Relaxed structures from a DFT study of interstitial Li at the Ga core of the 30° Shockley partial in GaP (F-43m)

They can include metastable forms and reference structures, such as a clean host or a free molecule. Learned potentials proposed many of the starting structures, and made any amorphous part.

The defect in the dipole's cell (Ga288LiP288, charge +3), relaxed in r2SCAN:
577
Lattice="20.6184 -18.908 0.9328 19.5518 18.908 -0.8187 0 0 15.4207" pbc="T T T"
P 12.016 9.036 -0.34
Ga 27.619 9.83 -0.279
P 16.533 5.894 -0.174
Ga 25.426 6.689 -0.182
P 18.738 9.033 -0.161
P 25.409 9.037 -0.198
Ga 14.258 9.817 -0.23
Ga 20.963 9.817 -0.152
P 14.282 12.191 -0.214
Ga 23.188 12.96 -0.15
P 21.066 2.741 -0.057
Ga 16.597 3.538 -0.106
Ga 23.27 3.537 -0.073
P 23.219 5.891 -0.137
Ga 18.761 6.675 -0.141
P 20.967 12.176 -0.126
Ga 16.527 12.967 -0.141
P 16.584 15.333 -0.069
P 23.21 15.318 -0.083
Ga 18.831 16.132 -0.038
P 12.475 -0.444 0.141
Ga 14.63 0.394 0.056
Ga 21.183 0.386 0.057
Li 30.498 0.779 0.087
Ga 12.496 -2.808 0.275
Ga 25.815 -2.785 0.26
P 28.165 -6.689 0.4
Ga 10.317 -6.056 0.446
P 30.424 -3.481 0.425
Ga 30.403 -5.881 0.496
P 10.348 -3.744 0.452
P 8.072 -6.74 0.565
Ga 5.864 -2.791 0.681
Ga 32.687 -2.715 0.804
P 5.904 -0.415 0.813
Ga 3.757 0.422 0.913
P 39.61 -0.404 1.03
Ga 37.408 0.406 1.08
P 4.06 2.769 1.145
P 32.784 -0.34 1.163
Ga 6.332 3.536 1.214
P 6.386 5.898 1.317
Ga 33.168 3.629 1.429
P 33.202 5.966 1.469
Ga 8.641 6.648 1.502
P 9.213 -0.604 1.612
P 10.987 2.692 1.625
P 30.954 2.871 1.634
Ga 28.745 6.749 1.632
P 28.745 9.084 1.633
Ga 10.894 9.839 1.564
Ga 13.215 3.524 1.735
P 13.163 5.886 1.66
P 26.552 5.915 1.737
Ga 15.399 6.673 1.737
P 15.385 9.037 1.709
Ga 24.295 9.819 1.739
P 17.725 2.745 1.846
Ga 26.582 3.564 1.819
P 19.883 5.889 1.796
Ga 22.101 6.676 1.791
P 22.077 9.032 1.773
Ga 17.62 9.818 1.763
P 17.636 12.182 1.788
P 24.293 12.172 1.761
Ga 19.867 12.968 1.81
P 28.902 -0.383 1.946
P 24.393 2.747 1.86
Ga 19.944 3.532 1.861
P 19.916 15.33 1.881
Ga 22.145 16.13 1.87
P 15.658 -0.401 2.037
P 22.312 -0.41 1.997
Ga 11.306 0.37 1.994
Ga 17.868 0.392 2
Ga 24.505 0.393 1.991
P 18.007 -16.139 2.1
Ga 20.241 -15.341 2.073
P 20.234 -3.547 2.114
Ga 15.782 -2.758 2.134
Ga 22.453 -2.768 2.125
P 20.298 -12.982 2.154
Ga 15.874 -12.17 2.212
Ga 22.534 -12.199 2.169
P 15.871 -9.82 2.238
P 22.552 -9.837 2.201
Ga 24.788 -9.063 2.249
Ga 18.095 -9.04 2.199
P 18.069 -6.684 2.186
P 24.779 -6.696 2.227
Ga 20.292 -5.905 2.175
P 13.577 -3.56 2.22
P 26.973 -3.546 2.223
Ga 13.617 -5.916 2.259
Ga 27.014 -5.918 2.302
Ga 9.191 -2.89 2.303
Ga 29.199 -2.736 2.27
P 29.28 -9.876 2.396
Ga 11.421 -9.063 2.368
P 11.407 -6.72 2.394
P 31.534 -6.681 2.452
Ga 6.956 -5.96 2.506
Ga 30.951 0.634 2.505
Ga 33.784 -5.922 2.636
P 6.974 -3.61 2.555
Ga 7.211 0.387 2.624
P 33.836 -3.547 2.707
Ga 36.104 -2.781 2.8
P 2.725 -0.41 2.842
Ga 0.531 0.405 2.886
P 36.308 -0.415 2.989
Ga 34.131 0.398 3.073
P 7.5 2.704 3.13
P 34.248 2.773 3.304
Ga 32.102 6.741 3.418
Ga 9.781 3.436 3.477
P 9.775 5.827 3.46
P 29.865 6.023 3.544
P 12.016 9.033 3.514
Ga 29.862 3.708 3.575
Ga 12.013 6.651 3.563
Ga 14.258 9.815 3.624
Ga 27.628 9.845 3.578
P 14.281 12.187 3.639
P 14.352 2.739 3.705
P 27.717 2.768 3.726
P 16.528 5.888 3.682
P 23.226 5.894 3.719
Ga 18.757 6.673 3.715
Ga 25.434 6.696 3.671
P 18.739 9.034 3.694
P 25.415 9.047 3.657
Ga 20.965 9.82 3.703
P 20.977 12.182 3.728
Ga 16.524 12.963 3.717
Ga 23.202 12.972 3.704
P 21.074 2.744 3.8
Ga 16.587 3.528 3.753
Ga 23.278 3.539 3.783
P 16.579 15.328 3.792
P 23.253 15.335 3.77
Ga 18.82 16.127 3.821
P 19.009 -0.402 3.925
P 25.614 -0.411 3.937
Ga 14.479 0.389 3.934
Ga 21.211 0.389 3.919
Ga 27.79 0.398 3.89
P 21.334 -16.138 3.992
Ga 16.917 -15.331 4.045
Ga 23.577 -15.342 4.011
Ga 19.118 -2.759 4.034
P 12.235 -0.419 4.038
P 16.968 -12.974 4.121
P 23.643 -12.983 4.099
Ga 19.196 -12.188 4.09
P 19.203 -9.829 4.122
Ga 21.433 -9.049 4.125
P 21.414 -6.689 4.111
Ga 16.959 -5.902 4.116
Ga 23.644 -5.916 4.14
P 23.588 -3.554 4.074
P 16.906 -3.547 4.059
Ga 12.443 -2.771 4.135
Ga 25.811 -2.768 4.115
Ga 25.888 -12.208 4.167
P 25.917 -9.839 4.189
Ga 14.766 -9.04 4.178
P 14.743 -6.691 4.171
P 12.55 -9.833 4.261
Ga 28.161 -9.063 4.297
P 28.172 -6.678 4.251
Ga 10.261 -5.895 4.31
Ga 30.41 -5.856 4.341
P 10.223 -3.508 4.322
P 30.441 -3.452 4.256
P 8.062 -6.715 4.423
Ga 5.935 -2.792 4.53
Ga 32.734 -2.756 4.644
P 6.179 -0.426 4.625
Ga 3.933 0.395 4.738
P 39.585 -0.41 4.901
Ga 37.4 0.408 4.949
Ga 31.025 0.63 4.947
P 33.083 -0.419 5.033
P 4.089 2.756 4.991
Ga 6.349 3.525 5.055
P 6.395 5.892 5.161
Ga 33.206 3.642 5.259
P 33.219 5.977 5.322
Ga 8.645 6.649 5.349
Ga 10.894 9.842 5.415
P 10.944 2.668 5.504
P 31.002 2.905 5.45
P 13.151 5.869 5.519
Ga 28.747 6.755 5.489
P 28.745 9.09 5.493
Ga 13.194 3.5 5.599
Ga 26.591 3.564 5.638
P 26.555 5.917 5.591
Ga 15.391 6.663 5.593
Ga 22.102 6.676 5.643
P 15.382 9.029 5.564
P 22.076 9.031 5.628
Ga 17.618 9.813 5.618
Ga 24.293 9.815 5.593
P 17.637 12.177 5.642
P 24.287 12.167 5.622
P 17.729 2.747 5.698
P 24.401 2.749 5.717
Ga 19.946 3.533 5.713
P 19.884 5.89 5.65
Ga 19.869 12.967 5.662
P 19.921 15.33 5.731
Ga 22.151 16.135 5.714
P 15.677 -0.405 5.835
P 29.057 -0.354 5.801
Ga 17.879 0.392 5.824
Ga 20.238 -15.336 5.929
P 22.323 -0.405 5.87
Ga 24.522 0.395 5.854
P 18.007 -16.136 5.952
P 20.299 -12.977 6.009
Ga 22.532 -12.19 6.025
P 18.072 -6.679 6.047
Ga 20.296 -5.901 6.034
P 13.58 -3.564 6.042
P 20.238 -3.543 5.976
Ga 15.784 -2.761 5.974
Ga 22.458 -2.763 5.983
Ga 11.178 0.361 6.043
Ga 15.886 -12.16 6.064
P 15.877 -9.812 6.098
P 22.554 -9.829 6.056
Ga 24.792 -9.054 6.105
Ga 18.1 -9.034 6.056
P 24.787 -6.687 6.081
Ga 13.621 -5.918 6.099
P 26.996 -3.531 6.067
Ga 29.228 -2.711 6.109
P 29.282 -9.875 6.248
Ga 11.421 -9.063 6.187
P 11.41 -6.722 6.185
Ga 27.024 -5.905 6.151
P 31.533 -6.678 6.302
Ga 6.95 -5.97 6.377
Ga 9.158 -2.887 6.372
Ga 33.788 -5.939 6.497
P 6.95 -3.625 6.451
P 33.846 -3.569 6.571
P 2.756 -0.402 6.64
Ga 36.109 -2.783 6.665
Ga 0.556 0.406 6.706
Ga 7.08 0.405 6.678
P 36.333 -0.417 6.883
Ga 34.175 0.439 6.934
P 7.461 2.732 7.007
P 9.155 -0.597 7.057
P 34.27 2.794 7.153
Ga 9.757 3.456 7.346
P 9.766 5.839 7.317
Ga 32.103 6.76 7.262
Ga 29.873 3.66 7.37
P 29.881 5.991 7.392
Ga 12.009 6.654 7.418
P 12.015 9.035 7.367
Ga 27.62 9.832 7.437
P 16.532 5.895 7.537
Ga 25.429 6.689 7.521
P 25.409 9.038 7.512
Ga 14.26 9.809 7.481
P 14.287 12.18 7.498
P 14.374 2.739 7.558
P 27.719 2.791 7.572
Ga 16.596 3.539 7.604
Ga 23.275 3.538 7.632
P 23.221 5.892 7.574
Ga 18.76 6.676 7.569
P 18.737 9.034 7.55
Ga 20.963 9.818 7.558
P 20.967 12.176 7.586
Ga 16.53 12.96 7.573
Ga 23.187 12.961 7.561
P 23.209 15.319 7.629
Ga 27.884 0.447 7.69
P 21.069 2.743 7.655
P 16.593 15.326 7.65
Ga 18.839 16.129 7.679
P 21.342 -16.138 7.841
P 18.978 -0.398 7.785
P 25.697 -0.399 7.783
Ga 14.628 0.395 7.766
Ga 21.191 0.388 7.776
Ga 16.94 -15.323 7.901
Ga 23.586 -15.345 7.856
P 23.647 -12.985 7.947
Ga 19.203 -12.182 7.947
P 16.892 -3.539 7.916
P 23.608 -3.543 7.927
Ga 19.108 -2.754 7.889
P 12.473 -0.444 7.851
P 16.977 -12.968 7.975
Ga 25.893 -12.218 8.016
P 19.211 -9.825 7.978
P 25.918 -9.846 8.042
Ga 14.759 -9.032 8.032
Ga 21.44 -9.044 7.981
P 14.73 -6.681 8.029
P 21.424 -6.683 7.966
Ga 16.95 -5.896 7.972
Ga 23.654 -5.907 7.993
Ga 12.496 -2.808 7.986
Ga 25.836 -2.762 7.96
P 12.533 -9.804 8.115
P 28.169 -6.684 8.104
P 30.426 -3.472 8.109
Ga 28.16 -9.069 8.151
Ga 10.317 -6.055 8.157
Ga 30.407 -5.875 8.196
P 10.347 -3.743 8.163
P 8.072 -6.738 8.28
Ga 5.863 -2.791 8.392
Ga 32.701 -2.788 8.481
P 5.903 -0.415 8.527
Ga 3.756 0.422 8.629
P 32.969 -0.409 8.791
P 39.643 -0.409 8.76
Ga 37.453 0.406 8.808
P 4.059 2.769 8.857
Ga 6.331 3.535 8.925
P 6.385 5.898 9.028
Ga 33.23 3.653 9.1
Ga 30.996 0.649 9.214
P 33.217 5.982 9.166
Ga 8.64 6.647 9.212
P 9.212 -0.603 9.322
P 10.986 2.692 9.335
P 31.001 2.929 9.307
Ga 28.754 6.741 9.332
P 28.748 9.079 9.349
Ga 10.894 9.835 9.272
Ga 13.213 3.525 9.445
P 13.162 5.887 9.37
P 26.556 5.921 9.445
Ga 15.399 6.672 9.45
P 15.384 9.036 9.424
Ga 24.294 9.819 9.447
Ga 26.583 3.573 9.486
P 19.882 5.89 9.506
Ga 22.099 6.678 9.498
P 22.077 9.033 9.483
Ga 17.62 9.816 9.476
P 17.636 12.179 9.503
P 24.293 12.172 9.472
Ga 19.868 12.966 9.524
P 17.724 2.747 9.556
P 24.401 2.749 9.567
Ga 19.942 3.534 9.568
P 19.917 15.328 9.6
Ga 22.146 16.129 9.585
P 15.655 -0.4 9.746
P 22.344 -0.403 9.709
P 29.011 -0.384 9.712
Ga 11.305 0.37 9.704
Ga 17.863 0.393 9.708
Ga 24.549 0.397 9.685
P 18.021 -16.136 9.81
Ga 20.252 -15.337 9.786
P 20.243 -3.541 9.824
Ga 15.782 -2.757 9.845
Ga 22.465 -2.761 9.832
P 20.304 -12.978 9.865
Ga 15.89 -12.159 9.915
Ga 22.538 -12.195 9.88
P 15.877 -9.812 9.946
P 22.556 -9.833 9.911
Ga 18.102 -9.033 9.907
P 18.075 -6.679 9.896
P 24.787 -6.689 9.936
Ga 20.299 -5.899 9.884
P 13.576 -3.559 9.931
P 26.995 -3.536 9.926
Ga 24.793 -9.057 9.958
Ga 13.617 -5.915 9.969
Ga 27.024 -5.913 10.008
Ga 9.19 -2.89 10.014
Ga 29.237 -2.761 9.985
P 29.279 -9.877 10.106
Ga 11.422 -9.062 10.076
P 11.407 -6.719 10.105
P 31.531 -6.685 10.158
Ga 6.956 -5.959 10.219
Ga 33.785 -5.941 10.347
P 6.974 -3.61 10.267
Ga 7.211 0.387 10.335
P 33.835 -3.565 10.413
Ga 36.101 -2.788 10.511
P 2.729 -0.411 10.564
Ga 0.537 0.405 10.615
P 36.291 -0.414 10.7
Ga 34.133 0.451 10.737
P 7.5 2.705 10.841
P 34.261 2.799 11.005
Ga 32.113 6.737 11.119
Ga 9.781 3.436 11.188
Ga 29.842 3.673 11.249
P 9.775 5.827 11.171
P 29.882 5.993 11.249
P 12.015 9.033 11.225
Ga 12.013 6.651 11.274
Ga 14.256 9.816 11.339
Ga 27.628 9.843 11.288
P 14.351 2.739 11.415
P 27.697 2.798 11.432
P 16.527 5.887 11.393
P 23.224 5.897 11.426
Ga 18.757 6.672 11.426
Ga 25.431 6.698 11.375
P 18.739 9.033 11.406
P 25.414 9.048 11.366
Ga 20.965 9.819 11.414
P 14.276 12.191 11.359
P 20.979 12.181 11.44
Ga 16.52 12.964 11.429
Ga 23.203 12.971 11.416
P 21.072 2.745 11.506
Ga 16.586 3.528 11.463
Ga 23.274 3.543 11.483
P 16.57 15.332 11.508
P 23.256 15.334 11.482
Ga 18.815 16.128 11.535
P 19.008 -0.403 11.628
P 25.667 -0.409 11.647
Ga 14.477 0.39 11.644
Ga 21.208 0.39 11.614
Ga 27.83 0.464 11.592
P 21.336 -16.138 11.709
Ga 23.579 -15.343 11.725
Ga 19.118 -2.759 11.741
P 12.233 -0.419 11.748
Ga 16.942 -15.323 11.754
P 16.971 -12.968 11.83
P 23.643 -12.983 11.811
Ga 19.201 -12.183 11.801
P 19.207 -9.825 11.833
Ga 21.437 -9.046 11.835
P 21.419 -6.684 11.821
Ga 16.959 -5.903 11.825
Ga 23.651 -5.912 11.849
P 16.906 -3.547 11.768
P 23.602 -3.546 11.782
Ga 12.442 -2.771 11.845
Ga 25.832 -2.773 11.822
Ga 25.887 -12.21 11.878
P 25.915 -9.842 11.9
Ga 14.767 -9.043 11.886
P 14.742 -6.693 11.881
P 12.55 -9.838 11.969
Ga 28.158 -9.071 12.008
P 28.166 -6.687 11.963
Ga 10.261 -5.896 12.021
P 10.223 -3.509 12.033
P 30.425 -3.487 11.979
P 8.063 -6.716 12.134
Ga 30.406 -5.89 12.058
Ga 5.936 -2.792 12.242
Ga 32.701 -2.799 12.334
P 6.184 -0.425 12.338
Ga 3.939 0.394 12.453
P 32.965 -0.416 12.622
P 39.555 -0.408 12.619
Ga 37.361 0.411 12.673
P 4.091 2.756 12.704
Ga 6.35 3.524 12.766
Ga 30.967 0.627 12.872
P 6.395 5.891 12.872
Ga 33.217 3.638 12.968
P 33.21 5.971 13.033
Ga 8.645 6.648 13.06
Ga 10.894 9.837 13.129
P 10.945 2.668 13.215
P 30.983 2.899 13.17
P 13.151 5.87 13.23
Ga 28.749 6.739 13.192
P 28.747 9.077 13.198
Ga 13.195 3.501 13.31
P 26.549 5.923 13.3
Ga 15.391 6.663 13.304
P 15.381 9.031 13.276
P 22.076 9.03 13.338
Ga 17.618 9.813 13.328
Ga 24.292 9.814 13.304
P 24.288 12.166 13.332
P 17.729 2.745 13.407
P 24.387 2.749 13.421
Ga 19.945 3.533 13.421
Ga 26.566 3.579 13.356
P 19.883 5.889 13.36
Ga 22.1 6.675 13.353
P 17.636 12.178 13.352
Ga 19.869 12.967 13.373
P 19.921 15.33 13.441
Ga 22.151 16.135 13.423
P 15.675 -0.406 13.543
Ga 17.878 0.391 13.529
Ga 24.502 0.396 13.537
Ga 20.236 -15.337 13.644
P 22.311 -0.409 13.563
P 29.013 -0.386 13.576
P 17.999 -16.137 13.672
P 20.295 -12.979 13.722
Ga 22.53 -12.192 13.737
Ga 20.294 -5.905 13.743
P 20.236 -3.546 13.684
Ga 15.783 -2.762 13.683
Ga 22.455 -2.767 13.689
Ga 15.884 -12.167 13.775
P 15.872 -9.818 13.808
P 22.552 -9.831 13.767
Ga 24.79 -9.058 13.816
Ga 18.097 -9.038 13.766
P 18.07 -6.683 13.756
P 24.784 -6.69 13.793
Ga 13.62 -5.921 13.809
P 13.579 -3.566 13.752
P 26.99 -3.538 13.787
Ga 11.179 0.361 13.754
Ga 11.422 -9.07 13.896
P 11.41 -6.727 13.895
Ga 27.022 -5.917 13.867
Ga 29.235 -2.775 13.857
P 29.281 -9.877 13.959
P 31.529 -6.684 14.02
Ga 6.95 -5.97 14.086
Ga 9.159 -2.888 14.082
Ga 33.776 -5.92 14.211
P 6.951 -3.625 14.161
P 33.812 -3.537 14.293
P 2.751 -0.402 14.348
Ga 36.081 -2.779 14.373
Ga 0.548 0.405 14.414
Ga 7.084 0.405 14.388
P 36.213 -0.404 14.58
Ga 34.024 0.456 14.7
P 7.464 2.733 14.718
P 9.158 -0.598 14.769
P 34.233 2.803 14.885
P 9.767 5.84 15.029
Ga 32.103 6.75 14.985
Ga 9.759 3.456 15.057
P 29.875 5.987 15.105
Ga 12.01 6.655 15.13
Ga 29.833 3.665 15.156
P 14.375 2.738 15.268
P 27.678 2.786 15.285
P 18.973 -0.401 15.49
P 25.6 -0.426 15.482
Ga 27.734 0.439 15.46
P 21.34 -16.14 15.553
Ga 16.921 -15.328 15.618
Ga 23.585 -15.346 15.567
P 23.589 -3.556 15.637
P 16.889 -3.542 15.625
Ga 19.105 -2.758 15.598
P 16.964 -12.974 15.69
P 23.645 -12.986 15.657
Ga 19.194 -12.188 15.659
Ga 25.891 -12.22 15.727
P 19.204 -9.831 15.689
Ga 21.434 -9.051 15.692
Ga 14.755 -9.038 15.744
P 14.727 -6.685 15.739
P 21.415 -6.691 15.677
Ga 16.948 -5.9 15.682
Ga 23.645 -5.918 15.706
P 12.53 -9.813 15.826
P 25.916 -9.849 15.753
Ga 28.158 -9.073 15.863
